DFT results

Compound & Space group & System & Functional & Remark & Result \\
\hline
diamond cubic elemental silicon & - & gallium–gallium complex (Ga_Si–Ga_Si), in its lowest form at each charge & r2SCAN & - & relaxation volume (charge -1, Fermi level at the valence band top) 6.2 Å³; relaxation volume (charge -1, Fermi level at the conduction band bottom) 9.0 Å³; slope of the formation energy with tensile biaxial strain in the (001) plane (charge -1, Fermi level at the valence band top) -47 meV/%; slope of the formation energy with tensile strain under uniaxial stress along [110] (charge -1, Fermi level at the valence band top, minimum over orientations) -47 meV/%; slope of the formation energy with tensile strain under uniaxial stress along [110] (charge -1, Fermi level at the valence band top, maximum over orientations) 3 meV/% \\
4H-carborundum & P6₃mc, no. 186 & germanium–vacancy complex (Ge_Si–v_Si), in the lowest form on its migration path & PBEsol & a rival form or path lies close; the pair may not be bound; not checked against measurements & relaxation volume (charge 0) -6.6 Å³ \\
β-Si3N4 & P63/m & interstitial Si, in its lowest form at each charge & HSE06 & not checked against measurements & relaxation volume (charge +2, Fermi level at the valence band top) 4.2 Å³; relaxation volume (charge +2, Fermi level at the conduction band bottom) 8.6 Å³; slope of the formation energy with tensile biaxial strain in the (001) plane (charge +2, Fermi level at the valence band top) -204 meV/%; slope of the formation energy with tensile strain under uniaxial stress along [100] (charge +2, Fermi level at the valence band top, minimum over orientations) -71 meV/%; slope of the formation energy with tensile strain under uniaxial stress along [100] (charge +2, Fermi level at the valence band top, maximum over orientations) -46 meV/% \\
ferroelectric orthorhombic hafnium(IV) oxide & - & fluorine–nitrogen complex (F_O–N_O), in its lowest form at each charge & r2SCAN & not checked against measurements & relaxation volume (charge 0) 2.3 Å³; slope of the formation energy with tensile biaxial strain in the (001) plane (charge 0) -23 meV/%; slope of the formation energy with tensile strain under uniaxial stress along [100] (charge 0) 2 meV/% \\
corundum (aluminum(III) oxide) & - & nickel at an interstitial site (Niᵢ), in its lowest form at each charge & r2SCAN & not checked against measurements & relaxation volume (charge +2, Fermi level at the valence band top) 11.5 Å³; relaxation volume (charge +2, Fermi level at the conduction band bottom) 27.4 Å³ \\
wurtzite aluminium nitride & P6₃mc, no. 186 & boron–hydrogen complex (B_Al–Hᵢ), in its lowest form at each charge & HSE06 & not checked against measurements & relaxation volume (charge -1, Fermi level at the valence band top) -1.8 Å³; relaxation volume (charge -1, Fermi level at the conduction band bottom) -8.8 Å³; slope of the formation energy with tensile biaxial strain in the (001) plane (charge -1, Fermi level at the valence band top) -93 meV/%; slope of the formation energy with tensile strain under uniaxial stress along [100] (charge -1, Fermi level at the valence band top, minimum over orientations) -66 meV/%; slope of the formation energy with tensile strain under uniaxial stress along [100] (charge -1, Fermi level at the valence band top, maximum over orientations) 33 meV/% \\